transition-state theory on rev-vdW-DF2//r²SCAN+rVV10 gives the reaction O-H* + Mo(cht)(CO)3 → O-Mo(CO)3(cht·H)* (Mo(cht)(CO)3 = tricarbonyl(cycloheptatriene)molybdenum) on TiN(111) covered by a complete O layer continuing the N sublattice, with H on one third of the O atoms (0.93 nm² cell, gas at 10 Pa) (remark: this method missed its lab check on sticking probabilities; a higher saddle may lie on the way; a lower path may exist; a structure isn't fully relaxed; crowded by its periodic images; with estimated vibrations) a log10 k_r (reverse reaction, k_r in s⁻¹) at 250 °C of 3.7.
transition-state theory on optB88-vdW//r²SCAN+rVV10 gives the reaction InCp → C5H4In* + H* (by C-H scission; InCp = (cyclopentadienyl)indium) on bare Mo(110) (1.12 nm² cell, gas at 10 Pa) (remark: r2SCAN+rVV10 missed its lab check on sticking probabilities; a higher saddle may lie on the way; with estimated vibrations) a log10 k_r (reverse reaction, k_r in s⁻¹) at 250 °C of 4.8 and a log10 γ (γ = reaction probability per collision) at 250 °C of 0.0.
transition-state theory on ωB97M-V//r²SCAN+rVV10 gives the reaction [C4H9O3P]H* + Mo(NtBu)2(NMe2)2 → [C4H9O3P]Mo(NtBu)2(NMe2)* + HNMe2 (Mo(NtBu)2(NMe2)2 = bis(tert-butylimido)bis(dimethylamido)molybdenum) at a full inhibitor layer of butylphosphonic acid (bound by BuPO3H2 + OH* → PC4H10O3* + H2O; 5.4 per nm²) on amorphous Al2O3 surface with an OH density of 7.2 nm⁻² (1.11 nm² cell, gas at 10 Pa) (remark: not checked against measurements; a chelated product may be lower; one patch of a glass that a learned potential made; the reference layer relaxed to a lower form; the slab has a lower form; with estimated vibrations) a log10 k_r (reverse reaction, k_r in s⁻¹) at 250 °C of 7.9, an Arrhenius activation energy for desorption of the gaseous product at 250 °C of 0.23 eV and a log10(k_des/s⁻¹) of the gaseous product at 250 °C of 11.3.
transition-state theory on optB88-vdW//r²SCAN+rVV10 gives the reaction CH3S* → CH3* + S* at a full inhibitor layer of methanethiol (bound by MeSH → CH3S* + ½ H2; 8.1 per nm²) on clean W(110) surface (1.48 nm² cell) (remark: r2SCAN+rVV10 missed its lab check on layers' densities and losses; a higher saddle may lie on the way; other bonds change too; the products may lie far above their lowest places) a log10 k_r (reverse reaction, k_r in s⁻¹) at 250 °C of 6.9.
transition-state theory on HSE06-D3(BJ)//r²SCAN+rVV10 predicts that the reaction [C4H9O3P]H* + Mo(NtBu)2(NMe2)2 → [C4H9O3P]Mo(NtBu)2(NMe2)* + HNMe2 (Mo(NtBu)2(NMe2)2 = bis(tert-butylimido)bis(dimethylamido)molybdenum) at a full inhibitor layer of butylphosphonic acid (bound by BuPO3H2 + OH* → PC4H10O3* + H2O; 3.4 per nm²), less one molecule per cell, on amorphous SiO2 surface with an OH density of 4.1 nm⁻² (1.45 nm² cell, gas at 10 Pa) (remark: not checked against measurements; a chelated product may be lower; a lower path may exist; from a constrained structure, not a true saddle; one patch of a glass that a learned potential made; the slab has a lower form; the top may be a constrained point on the way into the layer; with estimated vibrations) has a log10 k_r (reverse reaction, k_r in s⁻¹) at 250 °C of 0.5.
transition-state theory on rev-vdW-DF2//r²SCAN+rVV10 gives the reaction O-H* + SiPh(OMe)3 → O-SiPh(OMe)2* + MeOH (SiPh(OMe)3 = trimethoxy(phenyl)silane) on amorphous HfO2 surface with an OH density of 6.7 nm⁻² (1.19 nm² cell, gas at 10 Pa) (remark: this method missed its lab check on sticking probabilities; one patch of a glass that a learned potential made; the saddle covers only part of the step) a log10 k_r (reverse reaction, k_r in s⁻¹) at 250 °C of 8.3 and a log10 γ (γ = reaction probability per collision) at 250 °C of -2.5.
transition-state theory on r²SCAN+rVV10 predicts that the reaction Hf(NO3)4 → HfN4O12* (with its ring open) at a full inhibitor layer of acetic acid (bound by AcOH → C2H3O2* + ½ H2; 7.6 per nm²) on clean Ru(0001) surface (1.57 nm² cell, gas at 10 Pa) (remark: not checked against measurements; a product has no bond to the surface, and might desorb; an inhibitor lifts off the surface, over an unknown barrier; includes a rearrangement of the surface; the inhibitors move aside, over an unknown barrier; with estimated vibrations) has a log10 k_r (reverse reaction, k_r in s⁻¹) at 250 °C of -5.4.